Computed values

* amorphous In-Ga-Zn-O (In:Ga:Zn = 3:1:2), O atom (of a hydroxyl; neighbours Zn at 1.92 Å (which has 4 O), Zn at 2.03 Å (5 O), Zn at 2.15 Å (4 O); H at 0.973 Å; 0.97 Å from the defect) at interstitial H (charge +1; as a hydroxyl; nearest metals Zn at 2.4 Å, Zn at 2.5 Å, Zn at 2.7 Å, Zn at 2.8 Å and Ga at 3.1 Å): HSE06 on r²SCAN geometries (remark: such values missed their lab check; a learned potential made the glass) ¹⁷O quadrupolar coupling constant C_Q -5.81 MHz, quadrupole asymmetry parameter η 0.71
* fluorinated (111) facet of bixbyite In2O3 carrying 3.4 F per square nanometre, ligand transfer F* + SiCl4 → Cl* + SiFCl3, which hands Cl to a top In atom (originally bonded to 3 O and 3 F), lateral cell area of 1.78 nm²: HSE06-D3(BJ)//r²SCAN+rVV10 (remark: not checked against measurements; the reagent may bind far more strongly at the surface's O) adsorption energy of the reactant in the initial state, negative when bound -0.59 eV